Calculated properties

Crystal  Case  Method  Remark  Result
aqueous cleavage of the Ge-Si bond of GeH-Si at a corner of a ten-atom cage cut from silicon and capped with H, as on a (111) face, with Si elsewhere (a cluster model of SiGe) by HF2⁻  explicit solvation by 3 extra waters, 1 molar etchant, direct channel, not via an adduct  ωB97M-V/SMD//B3LYP-D4  this method missed its lab check  ΔE_elec of the reactant complex vs. separated reactants -26.5 kJ/mol; electronic energy of the transition state relative to the separated reactants (Ge-F forms, Ge-Si breaks and H transfer) 124.4 kJ/mol; ΔE_elec of the product complex vs. separated reactants -17.1 kJ/mol
aqueous oxidation of the Si-Si bond of Si(OH)-Si at a corner of a ten-atom cage cut from silicon and capped with H, as on a (111) face (a cluster model of silicon) by HO2⁻  3 additional explicit water molecules, 1 M etchant, stepwise oxidation  ωB97M-V/SMD//B3LYP-D4  this method missed its lab check  ΔE_elec of the reactant complex vs. separated reactants -71.7 kJ/mol; TS1 electronic energy relative to the free reactants (Si-O bond forms) -37.8 kJ/mol; ΔE_elec of the intermediate (adduct) vs. separated reactants -65.4 kJ/mol; electronic energy of the second transition state relative to the separated reactants (Si-O forms, Si-Si breaks, O-O breaks and H transfer) -45.4 kJ/mol; ΔE_elec of the product complex vs. separated reactants -573.7 kJ/mol
splitting of the Ge–H bond in GeH(GeH₃)₂–H (a cluster mimicking Ge) on reaction with HF under aqueous conditions  explicit solvation by 2 extra waters, 1 molar etchant, direct channel, not via an adduct  ωB97M-V/SMD//B3LYP-D4  this method missed its lab check  ΔE_elec of the reactant complex vs. separated reactants -20.2 kJ/mol; electronic energy of the transition state relative to the separated reactants (Ge-F forms, Ge-H breaks and H transfer) 109.2 kJ/mol; ΔE_elec of the product complex vs. separated reactants -13.3 kJ/mol
Ge-H bond oxidation by H₂O₂ in water (SiGe cluster model Ge(GeH₃)₂(SiH₃)-H)  one-step oxidation, [etchant] = 1 M, 3 extra explicit H2O  ωB97M-V/SMD//B3LYP-D4  this method missed its lab check  ΔE_elec of the reactant complex vs. separated reactants -27.0 kJ/mol; ΔE_elec of the product complex vs. separated reactants -390.0 kJ/mol
the aqueous oxidation of the Ge-Ge bond of GeH2(GeH3)-GeH3 (a cluster model of germanium) by H2O2 with HF  3 further explicit waters, etchant at 1 mol/L, its parts already together, one-step oxidation  ωB97M-V/SMD//B3LYP-D4  this method missed its lab check  ΔE_elec of the reactant complex vs. separated reactants -20.9 kJ/mol; ΔE_elec of the product complex vs. separated reactants -386.7 kJ/mol
wet-etch step in which HF in water breaks the Si-Ge bond of the SiGe cluster model Si(GeH₃)₃-GeH₃  1 M etchant, 3 more waters treated explicitly, associative channel  ωB97M-V/SMD//B3LYP-D4  this method missed its lab check  ΔE_elec of the reactant complex vs. separated reactants -23.7 kJ/mol; Eel(TS1) − Eel(separated reactants) for Si–F bond formation with 2 H transfers 46.7 kJ/mol; first-intermediate (adduct) electronic energy relative to the free reactants 36.5 kJ/mol; E_elec rel. to isolated reactants (2nd intermediate, bond broken, new group on centre) 59.6 kJ/mol; electronic energy of TS3 (2 H transfers) relative to the separated reactants 70.5 kJ/mol; ΔE_elec of the product complex vs. separated reactants -57.2 kJ/mol
Si-O bond-breaking reaction between the SiON model cluster Si(NH₂)(OH)₂-OSiH₃ and water in aqueous solution  model with 3 extra explicit waters, reacting associatively in pure water  ωB97M-V/SMD//B3LYP-D4  this method missed its lab check  ΔE_elec of the reactant complex vs. separated reactants -46.9 kJ/mol; Eel(TS1) − Eel(separated reactants) for Si–O bond formation with 2 H transfers 7.9 kJ/mol; ΔE_elec of the intermediate (adduct) vs. separated reactants -77.2 kJ/mol; electronic energy of the silicon–oxygen bond cleavage transition state (TS2) referenced to the infinitely separated reactants 1.3 kJ/mol; ΔE_elec of the product complex vs. separated reactants -56.7 kJ/mol
the aqueous cleavage of the Si-Si bond of Si(SiH3)2(OH)-SiH3 (a cluster model of silicon) by HF  1 further explicit water, etchant at 1 mol/L, associative path  ωB97M-V/SMD//B3LYP-D4  this method missed its lab check  ΔE_elec of the reactant complex vs. separated reactants -19.7 kJ/mol; Eel(TS1) − Eel(separated reactants) for Si–F bond formation with H transfer 48.8 kJ/mol; first-intermediate (adduct) electronic energy relative to the free reactants 13.8 kJ/mol; E_elec rel. to isolated reactants (2nd intermediate, bond broken, new group on centre) 74.0 kJ/mol; ΔE(TS3, H transfer) relative to isolated reactants 99.1 kJ/mol; ΔE_elec of the product complex vs. separated reactants -127.7 kJ/mol
wet-etch step in which aqueous OH⁻ breaks the Al-O bond of the Al₂O₃ cluster model AlF₂(H₂O)-OAl(OH)₂(H₂O)  hydrolytic pathway, 1 M etchant, 3 added explicit waters  ωB97M-V/SMD//B3LYP-D4  this method missed its lab check; includes the metal's uptake of water; the metal may hold too few waters; forms with a further bridge, which can be much lower, were left out  ΔE_elec of the reactant complex vs. separated reactants -149.2 kJ/mol; electronic energy of the Al–O bond-breaking TS with respect to the isolated reactants -120.8 kJ/mol; ΔE_elec of the product complex vs. separated reactants -140.2 kJ/mol
aqueous cleavage of the Zn-O bond of Zn(OH)(H2O)2-OGa(OH)2(H2O) (a cluster model of an oxide of In, Ga, Zn or Sn, such as IGZO or ITO) by acid hydrolysis with H3O⁺  hydrolytic pathway, 1 M etchant, 3 added explicit waters  ωB97M-V/SMD//B3LYP-D4  this method missed its lab check; includes the metal's uptake of water; the metal may hold too few waters; forms with a further bridge, which can be much lower, were left out  ΔE_elec of the reactant complex vs. separated reactants -134.3 kJ/mol; electronic energy of the Zn–O bond-breaking TS with respect to the isolated reactants -109.4 kJ/mol; ΔE_elec of the product complex vs. separated reactants -118.5 kJ/mol
ethylenediamine-assisted hydrolysis of the Si–O bond in the low-k organosilicate cluster model Si(CH₃)(OH)₂–OSiH₃ in aqueous solution  1 M etchant, 3 more waters treated explicitly, associative channel  ωB97M-V/SMD//B3LYP-D4  this method missed its lab check  ΔE_elec of the reactant complex vs. separated reactants -59.1 kJ/mol; Eel(TS1) − Eel(separated reactants) for Si–O bond formation with 2 H transfers -4.6 kJ/mol; ΔE_elec of the intermediate (adduct) vs. separated reactants -28.7 kJ/mol; electronic energy of the silicon–oxygen bond cleavage transition state (TS2) referenced to the infinitely separated reactants -10.9 kJ/mol; ΔE_elec of the product complex vs. separated reactants -52.6 kJ/mol
ethylenediamine-assisted Si–O hydrolysis step in the aqueous etching of SiO₂ (modeled by the Si(OH)₂F-OSi(OH)₃ cluster)  1 M etchant, 3 more waters treated explicitly, associative channel  ωB97M-V/SMD//B3LYP-D4  this method missed its lab check  ΔE_elec of the reactant complex vs. separated reactants -102.1 kJ/mol; Eel(TS1) − Eel(separated reactants) for Si–O bond formation with H transfer -64.4 kJ/mol; ΔE_elec of the intermediate (adduct) vs. separated reactants -102.7 kJ/mol; E_elec(TS2, Si–O breaking and H transfer) − E_elec(separated reactants) -66.7 kJ/mol; ΔE_elec of the product complex vs. separated reactants -85.4 kJ/mol
aqueous-phase HBr attack cleaving the Ti–N linkage of the Ti(OH)₃-NHTi(OH)₃ cluster representing an oxidized titanium nitride surface  3 additional explicit water molecules, 1 M preassociated etchant, incoming ligand binds to the metal first  ωB97M-V/SMD//B3LYP-D4  this method missed its lab check; includes the metal's uptake of water; the metal may hold too few waters; forms with a further bridge, which can be much lower, were left out  ΔE_elec of the reactant complex vs. separated reactants -126.5 kJ/mol; electronic energy ΔE of the intact-bond intermediate with a new non-aqua ligand on the metal, measured from the isolated reactants -112.0 kJ/mol; electronic energy of the titanium–nitrogen bond cleavage transition state (TS2) referenced to the infinitely separated reactants -83.4 kJ/mol; ΔE_elec of the product complex vs. separated reactants -145.3 kJ/mol
the aqueous cleavage of the Si-N bond of Si(NHSiH3)(OSiH3)(OH)-NHSiH3 (a cluster model of silicon oxynitride) by water  3 further explicit waters, in pure water, associative path  ωB97M-V/SMD//B3LYP-D4  this method missed its lab check  ΔE_elec of the reactant complex vs. separated reactants -34.4 kJ/mol; Eel(TS1) − Eel(separated reactants) for Si–O bond formation with 2 H transfers 17.8 kJ/mol; first-intermediate (adduct) electronic energy relative to the free reactants 12.6 kJ/mol; relative electronic energy of TS2 (H transfer, separated reactants as zero) 13.0 kJ/mol; Eel(INT2, adduct) − Eel(separated reactants) -42.4 kJ/mol; TS3 electronic energy (Si-N bond breaks, vs. free reactants) -37.0 kJ/mol
aqueous cleavage of the Si-O bond of Si(OH)2-O in the ring Si(OH)2O(Si(OH)2O)2 (a cluster model of strained SiO2) by water  model with 3 extra explicit waters, reacting associatively in pure water  ωB97M-V/SMD//B3LYP-D4  this method missed its lab check  ΔE_elec of the reactant complex vs. separated reactants -71.0 kJ/mol; Eel(TS1) − Eel(separated reactants) for Si–O bond formation with 2 H transfers 4.2 kJ/mol; ΔE_elec of the intermediate (adduct) vs. separated reactants -0.9 kJ/mol; E_elec(TS2, Si–O breaking and H transfer) − E_elec(separated reactants) 18.5 kJ/mol; ΔE_elec of the product complex vs. separated reactants -53.8 kJ/mol
Ge-Ge cleavage by HF₂⁻(aq) in SiGe modeled as the GeH(GeH₃)(SiH₃)-GeH₃ cluster  explicit solvation by 3 extra waters, 1 molar etchant, direct channel, not via an adduct  ωB97M-V/SMD//B3LYP-D4  this method missed its lab check  ΔE_elec of the reactant complex vs. separated reactants -25.4 kJ/mol; electronic energy of the transition state relative to the separated reactants (Ge-F forms, Ge-Ge breaks and H transfer) 106.8 kJ/mol; ΔE_elec of the product complex vs. separated reactants -13.5 kJ/mol